formula	space group	functional	remark	E_f [eV atom⁻¹]
Nb3S10V	Pm	rVV10	-	-0.8
BaITe	Immm	GGA-PBEsol	-	-1.6
Al4Ga3InN8	Cm	r²SCAN	-	-1.1
AlCa2Cu3Ge4	P-4m2	MACE-MPA-0 (machine-learned potential)	-	-0.4
GeMnSc	I4/mmm	mBEEF	doubtful: it includes the strain energy of another functional's geometry	-0.5
AgBa4Pb4Zn3	Imm2	GGA-PBEsol	-	-0.4
Bi2GaHf4Zr2	Amm2	LDA	doubtful: it includes the strain energy of another functional's geometry	-0.4
Y2Pt3Cu	P63/mmc	r²SCAN	-	-1.0
La3Li3Sb4	I-43d	MACE-MPA-0 (machine-learned potential)	-	-0.9
Fe3Mn	P4/mmm	GGA-PBEsol	-	0.0
Co3IrNb2	P6_3/mmc	HSE	doubtful: it includes the strain energy of another functional's geometry	0.1
AuLa3Zn2	P4/mmm	r²SCAN	-	-0.5
Sc2IrCrO8	Cmmm	GGA-PBEsol	-	-2.2
I6NbRb	R-3	PET-OMAD-S (machine-learned potential)	-	-0.9
AuGaTe2	I-42d	WC	doubtful: it includes the strain energy of another functional's geometry	-0.2
Pt3W	P6_3/mmc	HSE	doubtful: it includes the strain energy of another functional's geometry	-0.3
Cl3FO6Te4	P1	rev-vdW-DF2	-	-1.1
Ga6GeLa3Si5	R3	GGA-PBEsol	-	-0.4
Sr3CaZn2	P4/mmm	HSE	doubtful: it includes the strain energy of another functional's geometry	-0.1
zinc-blende BePo	F-43m	LAK	doubtful: it includes the strain energy of another functional's geometry	0.0
B3PTa8	P422	PET-MAD-S 1.6 (machine-learned potential)	-	-0.6
SmNi4Sn2	I4/mcm	MACE-MPA-0 (machine-learned potential)	-	-0.4
FeNi3PdZr	R3m	PET-OMat-S (machine-learned potential)	-	-0.3
Cd2HgTe3	Imm2	SevenNet-l3i5 (machine-learned potential)	-	-0.4
Pd3AgHg3	C2/m	r²SCAN	-	-0.2
Al3Ca3Ge2Zn	P-62m	r²SCAN	-	-0.5
FSeTe	P-1	SCAN+rVV10	-	-0.8
Ca4Cd2AsPSb2	Cm	WC	doubtful: it includes the strain energy of another functional's geometry	-0.9
HfLi4Na4O8Sn	P-1	r²SCAN	-	-2.3
As2CuU	P4/nmm	GGA-PBEsol	-	-0.4
IrO14RhY6	C2	SevenNet-l3i5 (machine-learned potential)	-	-2.6
AlCrMoV3	I4/mmm	r²SCAN-L	doubtful: it includes the strain energy of another functional's geometry	-0.1